First-principles data

A neutral Ge-on-Fe antisite (site 2 of 2) in Fe6GaGe (P-6m2) (24-atom cell, from the pure elements) was studied in AM05 (remark: doubtful: it includes the strain energy of another functional's geometry), where its defect formation energy equals 0.58 eV. Within rMS-RPBEl, a neutral vacant Zn site (site 3 of 4) in rhombohedral Mg₂CdZn₄O₇ (R3m, no. 160) (vs. pure elements, 42 atoms/cell) (remark: doubtful: it includes the strain energy of another functional's geometry) is found to have a defect formation energy of 5.12 eV. Within DFT (PBEsol), a neutral Co-on-Ru antisite (site 2 of 3) in Sc6Ru5Co (Immm) (24-atom cell, from the pure elements) is found to have a defect formation energy of 0.26 eV. Within MACE-MPA-0 (machine-learned potential), a neutral V-on-Zn antisite (next to 2 Cu, 2 V and 8 Zn) in VCuZn6 (P4/mmm) (32-atom cell, from the pure elements) (remark: doubtful: it relaxed to a cell whose proportions differ from the given one's by over 8%) is found to have a defect formation energy of 0.43 eV. Within BEEF-vdW, a neutral Zr-on-Zn antisite (next to 4 Al, 4 Zn and 4 Zr) in Zr2Zn3Al3 (Pmmm) (32-atom cell, from the pure elements) (remark: doubtful: it includes the strain energy of another functional's geometry) is found to have a defect formation energy of 1.47 eV. Within vdW-DF, a neutral vacant Na site in trigonal NaIrS₂ (P3̄m1, no. 164) (vs. pure elements, 36 atoms/cell) (remark: doubtful: it includes the strain energy of another functional's geometry) is found to have a defect formation energy of 1.83 eV. Within hybrid DFT (HSE06), a neutral vacant Mn site in monoclinic MnCO₃ (manganous carbonate) (P2/c, no. 13) (vs. pure elements, 40 atoms/cell) (remark: not the ground state; doubtful: it includes the strain energy of another functional's geometry) is found to have a defect formation energy of 5.96 eV. Within r²SCAN+SOC, neutral H at an interstitial site in monoclinic Ag₂SnSb (P2₁/m, no. 11) (vs. pure elements, 32 atoms/cell) (remark: doubtful: it includes the strain energy of another functional's geometry) is found to have a defect formation energy of 0.72 eV. A neutral vacant Au site (next to 6 Au, 2 Ga and 6 Mg) in monoclinic Mg₅Au₆Ga (C2/m, no. 12) (vs. pure elements, 24 atoms/cell) was studied in DFT (PBEsol) (remark: doubtful), where its defect formation energy equals 0.88 eV. Within DFT (r2SCAN), a neutral vacant La site (next to 6 Pt and 12 Zn) in orthorhombic La₂Pt₅Zn₅ (Pmmm, no. 47) (vs. pure elements, 24 atoms/cell) is found to have a defect formation energy of 4.20 eV. Within r²SCAN+D3(BJ)-ATM, a neutral Ti-on-P antisite in Ti5P3 (P63/mcm) (32-atom cell, P-rich) is found to have a defect formation energy of 5.88 eV. A neutral vacant La site in tetragonal La₂Zn₅Al₃ (P4̄m2, no. 115) (vs. pure elements, 40 atoms/cell) was studied in SOGGA (remark: doubtful: it includes the strain energy of another functional's geometry), where its defect formation energy equals 4.43 eV. Within DFT (r2SCAN), a neutral vacant Sb site in tetragonal Ti₂FeCoSb₂ (I4̄2d, no. 122) (vs. pure elements, 24 atoms/cell) (remark: doubtful) is found to have a defect formation energy of 4.93 eV. Within DFT (PBEsol), the neutral In self-interstitial in tetragonal BaPtIn₃ (P4/nmm, no. 129) (vs. pure elements, 30 atoms/cell) is found to have a defect formation energy of 1.08 eV. A neutral vacant Ga site in tetragonal Ag₉Ga₂Sn (P4/mmm, no. 123) (vs. pure elements, 24 atoms/cell) was studied in PET-OMAD-S (machine-learned potential), where its defect formation energy equals 0.95 eV. A neutral Ta-on-Cu antisite in tetragonal TaIr₂Cu (I4/mmm, no. 139) (vs. pure elements, 32 atoms/cell) was studied in DFT (r2SCAN), where its defect formation energy equals -0.87 eV. Within r²SCAN+D3(BJ), a neutral vacant Se site in monoclinic TiSnSe₂Te₂ (P2/m, no. 10) (vs. pure elements, 24 atoms/cell) is found to have a defect formation energy of 1.08 eV. A neutral S-on-Sb antisite (next to 3 S and 3 Te) in monoclinic Ge₂Sb₄S₃Te₅ (Cm, no. 8) (vs. pure elements, 42 atoms/cell) was studied in hybrid DFT (HSE06) (remark: doubtful: it includes the strain energy of another functional's geometry), where its defect formation energy equals 1.54 eV. A neutral Ge-on-Au antisite in rhombohedral CaAuAl₄Ge₂ (R3̄m, no. 166) (vs. pure elements, 32 atoms/cell) was studied in hybrid DFT (HSE06) (remark: doubtful: it includes the strain energy of another functional's geometry), where its defect formation energy equals 1.74 eV. Within TM, the neutral Ti self-interstitial in monoclinic ZrTiSb₂ (P2₁, no. 4) (vs. pure elements, 32 atoms/cell) (remark: doubtful: it includes the strain energy of another functional's geometry) is found to have a defect formation energy of 2.57 eV. Within hybrid DFT (HSE06), a neutral vacant Cu site (next to 4 Ag and 8 Cu) in tetragonal Ag₂Cu₃ (P4₂/m, no. 84) (30-atom cell, Ag-rich growth conditions) (remark: doubtful: it includes the strain energy of another functional's geometry) is found to have a defect formation energy of 0.94 eV. The neutral Sn self-interstitial in cubic Sc₆Sn₂N (Fm3̄m, no. 225) (vs. pure elements, 36 atoms/cell) was studied in hybrid DFT (HSE06) (remark: doubtful: it includes the strain energy of another functional's geometry), where its defect formation energy equals 2.29 eV. Within BEEF-vdW, a neutral vacant Nb site (site 2 of 2) in monoclinic TaNbP₂ (Pc, no. 7) (vs. pure elements, 32 atoms/cell) (remark: doubtful: it includes the strain energy of another functional's geometry) is found to have a defect formation energy of 4.55 eV. A neutral Au-on-Sc antisite in BaScAuSe3 (P21/m) (24-atom cell, from the pure elements) was studied in DFT (PBEsol), where its defect formation energy equals 5.62 eV.